First-principles data

gas-phase reaction YCl2(NMe2) → YCl2 + NMe2 / a collision-limit estimate on PBE0-D3(BJ) (remark: not checked against measurements) / log10 of an upper bound on the high-pressure rate constant in s⁻¹ (200 °C): -19.9 / log10 of an upper bound on the high-pressure rate constant in s⁻¹ (300 °C): -13.1 / log10 of an upper bound on the high-pressure rate constant in s⁻¹ (400 °C): -8.3
the gas-phase dissociation RhCp(C4H6) → Rh(C4H6) + Cp, ligand: butadiene / B2GP-PLYP-D3(BJ)//ωB97X-D3(BJ) (remark: not checked against measurements) / bond dissociation energy at 0 K: 4.82 eV
pair of neutral Mn and In atoms in vacuum, lowest electronic state found, the interaction energy over the bare nuclei's repulsion / scalar-relativistic r²SCAN (remark: not checked against measurements) / screening function (2.2 Å apart): 1.82e-05 / screening function (2.4 Å apart): -8.38e-05 / screening function (2.6 Å apart): -0.000141
a-In–Ga–Zn–O with cation ratio In:Ga:Zn = 1:3:6, O atom (bonded to 1 In, 1 Ga and 2 Zn; 3.47 Å from the defect) at an O vacancy holding one H (charge +1; as H on metal; the missing O was bonded to 2 In, 1 Ga and 1 Zn; nearest metals In at 1.8 Å, Zn at 2.2 Å, Ga at 2.2 Å, In at 2.5 Å and Zn at 3.4 Å) / HSE06 on r²SCAN geometries (remark: such values missed their lab check; a learned potential made the glass; includes a lasting rearrangement of the glass) / quadrupole coupling C_Q of ¹⁷O: -2.70 MHz